crystal	space group	case	theory	result
Mo4Al2Nb3	P-3m1, no. 164	-	DFT-PBEsol	average volume per atom 16.0 A^3/atom
A15 PtNb3	Pm-3n, no. 223	(110) plane strained biaxially by -1%	PET-OMat-S (machine-learned potential)	strain energy 3.556 meV/atom; average of the two in-plane principal stresses (tension taken as positive) -3.323 GPa